Computed values

[PET-OMAD-S (machine-learned potential)] LaHg3 (space group Pm-3m) (remark: without LO-TO splitting): ω_max(Γ) = 102 cm^-1
[PBE+U] WFeO3F2 (space group Cmcm): magnetization M = 0.00 μB per atom
[PBEsol] ordered Ge0.25Si0.75O2 (space group Cmmm), under biaxial strain of +1.6% in the (001) plane: hole effective mass (harmonic mean over directions) = 1.305 m₀, elastic strain energy = 5.505 meV atom⁻¹, mean in-plane stress σ_∥ (positive = tensile) = 6.918 GPa
[HSE06] ordered Sc0.75Al0.25N (space group Pm), under biaxial strain of -1% in the (010) plane: calculated E_g = 2.09 eV